compound & symmetry & case & method & mean distance from the doped site to its 9 nearest neighbours [Å] & change in volume per atom [%] \\
\hline
tetragonal Mg5AgZn2 & No. 140 & point defect Cd_Zn, 25% Cd & DFT-r2SCAN & 2.861 & 2.332 \\